DFT results

## LiCdMnF₆ (space group C2/c, No. 15)
DFT-r2SCAN results
net magnetic moment μ: 0.4 μB per atom